DFT results

We ran r²SCAN on La2Fe2Te5 (Cmc21) and found that its incompressibility is 52 GPa. We ran r²SCAN on tetragonal Zr2TaC3 (I4/mmm) and found that its incompressibility is 263 GPa.